Calculated properties

N₂O(ad) → NO(ad) + N(ad) on Cp/Mo(110) (Cp precoverage 2.3 × 10¹⁴ cm⁻²), slab cell with a surface area of 1.75 nm² / r2SCAN+rVV10//rev-vdW-DF2 (remark: the same calculation in rev-vdW-DF2 missed its lab check on clean surfaces' barriers) / reverse barrier referenced to the products adsorbed separately: 2.66 eV / transition-state energy referenced to the vapor-phase reactant: -3.01 eV
elementary step CO₂* → CO* + O* on O-covered Rh(111) with 9.9 preadsorbed O atoms per nm², slab cell with a surface area of 1.01 nm² / rev-vdW-DF2 (remark: this method missed its lab check on clean surfaces' barriers; the layer rearranges into a higher form than its reference, and a lower one may exist; the search may have missed a lower arrangement of the layer) / reverse barrier referenced to the products adsorbed separately: 1.13 eV
Si₂H₆* → 2 SiH₃* reaction on silicon-terminated tetragonal MoSi₂(112) precovered with 19.4 molybdenum atoms per nm², slab cell with a surface area of 1.24 nm² / RPBE//rev-vdW-DF2 (remark: the surface itself rearranges; an adsorbed state may be short-lived; the layer rearranges into a lower form than its reference; the path may rise further; only an estimate, as no saddle converged; further bonds break past the saddle) / reverse barrier referenced to the products adsorbed separately: 1.66 eV
CH₃CH₂I* → CH₂CH₂I* + H* on Ru(0001) at a MeCp precoverage of 1.9 nm⁻², slab cell with a surface area of 1.59 nm² / RPBE//rev-vdW-DF2 (remark: an adsorbed state may be short-lived; the saddle is mainly another motion than the bond's breaking; further bonds break past the saddle; the top lies below the separated reactants or products) / reverse barrier referenced to the products adsorbed separately: -0.29 eV
the reaction H2* + F* → HF* + H* on Ir(211) precovered with 14.6 F per nm², 1.09 nm² cell / optB88-vdW//rev-vdW-DF2 (remark: the same calculation in rev-vdW-DF2 missed its lab check on clean surfaces' barriers; an adsorbed state may be short-lived; the layer rearranges into a lower form than its reference; the layer has a lower arrangement that the search missed; the layer rearranges into a higher form than its reference, and a lower one may exist) / reverse barrier referenced to the products adsorbed separately: 1.63 eV